Simulation summary

Sc₄Pd₅Zn [P4/mmm]; r2SCAN; product of resistivity and electron mean free path along the least favourable axis: 14.0 ×10⁻¹⁶ Ω m²
CaNi₂As₂ [P-3m1]; r2SCAN; product of resistivity and electron mean free path along the least favourable axis: 22.4 ×10⁻¹⁶ Ω m²